tetragonal SrTiO3 (I4/mcm), Al on Ti's site next to interstitial H, charge 0, C1 but nearly Cs symmetry, local vibrational mode: the 3rd highest of 3, a bend or wag of H across its bond to O / RPBE at r2SCAN's lattice (remark: the perfect host has unstable modes in r2SCAN; may lie within the host's longitudinal optical band) / harmonic vibrational frequency: 870 cm^-1
(101)-oriented α-cristobalite SiO2 with a single-silanol surface concentration of 4.9 × 10¹⁴ cm⁻², C atom (in C13H17O4Zr; bonded to H, 2 C and Zr; C-C 1.49 to 1.53 Å, C-Zr 2.30 Å) of the adsorbed product of the step O-Zr(MeCp)2(OMe)* + O3 → O-Zr(MeCp)(OMe)(MeCpO3)* (earlier: Zr(MeCp)2Me(OMe) binds at O-H and loses Me as CH4), adsorption density 0.61 nm⁻² / r2SCAN ΔSCF on r2SCAN+rVV10 geometries (remark: its lab check passed, but had no case like this; the product may have lower forms) / binding energy Eb of the carbon 1s level with respect to the vacuum level of the surface without adsorbates (calibrated to one measured line): 289.63 eV
OH adsorbed on Mo(321) precovered with 2.4 (Cp) per nm², 1.67 nm² cell / r2SCAN+rVV10//rev-vdW-DF2 (remark: the same calculation in rev-vdW-DF2 missed its lab check on clean surfaces; the layer rearranges into a lower form than its reference) / formation energy relative to H2O(g) and H2(g): -1.79 eV
reaction Al(CH3)* → Al* + CH3* on Al/Ir-terminated IrAl(110) precovered with 9.8 Al per nm², 1.02 nm² surface supercell / harmonic transition-state theory on r2SCAN+rVV10//rev-vdW-DF2 (remark: the same calculation in rev-vdW-DF2 missed its lab check on clean surfaces' barriers; the search may have missed a lower arrangement of the layer) / log10 of the reverse reaction rate per site in s⁻¹ at unit coverages and 300 °C: 7.2
Rh(CH2CHCH2)(CO)2* → Rh(CH2CHCH)(CO)2* + H* on Rh(111) precovered with 9.9 H/nm², 1.01 nm² surface supercell / RPBE//rev-vdW-DF2 (remark: the barrier may be too high, as the path starts above the reactants' lowest state) / activation barrier relative to the adsorbed reactant: 1.65 eV / Ea,app (from the gas-phase reactant): 0.34 eV / coverage-induced shift of the transition-state energy from its clean-surface value, both relative to the gas phase: 0.76 eV
BaF2(111), reaction Ba(NMe2)* + F* + Ga(NMe2)3(g) → Ba(NMe2)2* + GaF(NMe2)2(g) at a top Ba atom (originally bonded to 7 F), 1.48 nm² cell / ωB97M-V//r2SCAN+rVV10 (remark: not checked against measurements) / ligand-uptake reaction energy: 1.48 eV
monoclinic Ga2O3, Mg_Ga-S_O, charge +1, on the Ga site with 6 O at 1.94 to 2.07 Å and the O site with 3 Ga at 1.84 to 1.94 Å, atom: S with 1 O at 1.70 Å, 2 Ga at 2.24 to 2.38 Å and 1 Mg at 2.68 Å, part of the defect / HSE06 ΔSCF on r2SCAN geometries (remark: such values missed their lab check, which had only other elements) / S 2p core-level binding energy shift relative to substitutional S on the O site in charge state 0: 2.72 eV
(-111)-oriented monoclinic HfO2 after surface hydroxylation (2.3 × 10¹⁴ terminal and 2.3 × 10¹⁴ bridging OH groups/cm²), surface Hf atom (bonded to 6 O, and to O of the adsorbate; 1.8 Å below the adsorbate-free surface's top heavy atom) beside the adsorbed product of the step O-Ta(NtBu)(NEt2)2* + H2O → O-Ta(NtBu)(NEt2)(OH)* + HNEt2 (earlier: Ta(NtBu)(NEt2)3 binds at O-H and loses NEt2 as HNEt2), adsorption density 0.76 nm⁻² / PBEsol ΔSCF on r2SCAN+rVV10 geometries (remark: its lab check passed, but had no case like this; the product may have lower forms; less sure for a transition metal in a compound) / Hf 4f7/2 chemical shift referenced to the substrate's own Hf 4f7/2 line: 0.07 eV
excess Rh atom in non-crystalline AlN, q = 0, ensemble mean over amorphous models, lowest-energy site in each / r2SCAN meta-GGA (remark: this method missed its lab check; a learned potential made the glass) / shortest interatomic distance from Rh: 2.06 Å
amorphous In-Zn oxide (In:Zn = 2:1), In atom (bonded to 6 O at 2.09 to 2.40 Å), defect-free, quenched sample 5 / r2SCAN meta-GGA (remark: such values missed their lab check, which had only other elements; a learned potential made the glass) / ¹¹⁵In nuclear quadrupole coupling constant (C_Q): 166 MHz / ηQ: 0.16
interstitial H in amorphous Sn-Zn oxide (Sn:Zn = 1:2), mean over sites / HSE06 (relaxed in HSE06) (remark: a learned potential made the glass; not checked against measurements; in r2SCAN it would probably ionise first at some sites) / easiest single-hop barrier for hydrogen migration among the metal cations, charge state -1: 0.98 eV
the reaction AlH(CH3)Cl* → AlH(CH3)* + Cl* on Al/Cu-terminated θ-CuAl2(101) / r2SCAN+rVV10//rev-vdW-DF2 (remark: this method puts whole depositions too far uphill) / reaction energy for separately adsorbed reactants and products: -0.08 eV
otherwise H-saturated Si(110) surface, band of the Si-H stretch of SiH bonded to three Si (one mode per cell) beside the reacting site before the step Si2H6(g) → SiH3* + SiH3* (at two bonded surface atoms (bare Si and bare Ge)), 1.3 nm² supercell / r2SCAN+rVV10 / harmonic frequency: 2140 cm^-1 / anharmonic wavenumber ν̃_anh (Morse approximation): 2059 cm^-1 / ν̃_harm with H replaced by ²H: 1539 cm^-1
interstitial H near the interface of amorphous La2O3 on amorphous SiO2, 4.2 Å into the amorphous SiO2 from interface 1, bonded to 1 O at charge +1, bonded to 1 Si at charge -1 / TASK (remark: one site in one model; shallow levels aren't counted; its depth differs with its charge) / lowest-formation-energy charge state with the Fermi level at the valence band edge of amorphous La2O3: 1 e / stable charge state with the Fermi level at the conduction band minimum of a-La2O3: -1 e
C (Fd-3m), Mo_C, charge -1, spin 1/2, about D2d symmetry, nucleus: C with 3 C at 1.50 Å and 1 Mo at 1.86 Å, 1.86 Å from the atom with the most spin, mean of 4 alike / DD-PBE0 on HSE06 geometries / isotropic ¹³C hyperfine coupling constant: -13.0 MHz / dipolar part of the ¹³C hyperfine interaction, (A∥ − A_iso)/2: 0.68 MHz / spin density integrated over the atom's Voronoi cell: 0.020 electrons
SiC (P6_3mc), PKA on the Si sublattice, PKA in 4H (one of the polytype's inequivalent sites, bonds to 4 C), 192-atom supercell at 0 K, launched ~3° from [11-20], 37° from a nearest-neighbour bond, impact parameter 0.2 Å to the Si atom 3.1 Å in front / r2SCAN molecular dynamics (remark: not checked against measurements) / excess energy of the relaxed damaged cell over the undamaged cell following a recoil of 56.3 eV: 11.78 eV / excess energy of the relaxed damaged cell over the undamaged cell following a recoil of 61.6 eV: 12.03 eV